Calculated properties

| formula | symmetry | method | result | observed |
|---|---|---|---|---|
| Cu3Sn2Sb2 | Cm | PET-OMat-S (machine-learned potential) | ΔE_f 0.04 eV per atom | - |
| L10 titanium monoaluminide | - | PET-OMat-S (machine-learned potential) | shear modulus (VRH average) 62.19 GPa; Young's modulus (Voigt–Reuss–Hill average) 157.0 GPa; second-order elastic constant C11 181.2 GPa; second-order elastic constant C12 62.27 GPa; second-order elastic constant C13 90.26 GPa; second-order elastic constant C33 144.7 GPa | TiAl (γ, P4/mmm): shear modulus 70.1 GPa, Young's modulus 170 GPa (approximate value) |